{"compound": "monoclinic iron(III) tantalate (FeTaO4)", "space_group": "P2/c, monoclinic", "system": "(11-1) surface plane", "method": "DFT-r2SCAN", "surface energy [J/m²]": 0.78}
{"compound": "tetragonal BaMgSb", "space_group": "I4/mmm, tetragonal", "method": "r2SCAN+rVV10", "formation energy [eV per atom]": -0.88}
{"compound": "rhombohedral Y4Al3Cr3F30", "space_group": "R-3, rhombohedral", "method": "DFT-HSE06", "calculated least direct gap [eV]": 5.56}
{"compound": "trigonal boron monoselenide (BSe)", "space_group": "P-3m1, trigonal", "method": "vdW-DF-cx", "density [g/cm³]": 4.56, "energy above competing phases [meV/atom]": 16}
{"compound": "trigonal Rb2NiTeO6", "space_group": "P-3m1, trigonal", "method": "r2SCAN+U", "shear modulus [GPa]": 20, "Young's modulus [GPa]": 51}
{"compound": "tetragonal NaTaPd6", "space_group": "P4/mmm, tetragonal", "method": "DFT-r2SCAN", "density [g/cm³]": 11.32, "cohesive energy [eV/atom]": 4.55, "states at Fermi level [per eV per atom]": 0.597}
{"compound": "Li14Pt3Au2B10C10", "space_group": "R-3m", "system": "(0001) surface", "method": "r2SCAN+D4", "work function [eV]": 6.25}
{"compound": "orthorhombic AlCrV2O6", "space_group": "Ibca, orthorhombic", "method": "DFT-HSE06", "largest atomic moment [μB]": 2.46, "magnetisation [T]": 0.00, "lead of parallel spins over the best other order [meV per magnetic atom]": -23}